DFT results

formula, symmetry, system, theory, result
Fe5PtPdNi3, P4mm, "(110) surface, 3.7 Å film", PBEsol+SOC, D(E) averaged from about 0.2 eV below to about 0.2 eV above EF 1.086 states/eV per atom; maximum site-projected spin moment 3.040 μB; maximum absolute local orbital moment 0.083 μB
La2RhSe, R-3m, -, OFR2, D(E) averaged from about 0.2 eV below to about 0.2 eV above EF 0.643 states/eV per atom; mean magnitude of the group velocity on the Fermi surface 3.851 10⁵ m/s
Rh5Zn, P4/mmm, "(101) surface, 5.2 Å slab", LDA, D(E) averaged from about 0.2 eV below to about 0.2 eV above EF 1.665 states/eV per atom
IrRh4, I4/m, "(110) surface, 8.5 Å slab", EV93, D(E) averaged from about 0.2 eV below to about 0.2 eV above EF 1.485 states/eV per atom